DFT results

Calculations on ZnCu (Pmma) with BLYP yield a lowest optical phonon at the zone centre (negative if imaginary) of 85.36 cm⁻¹.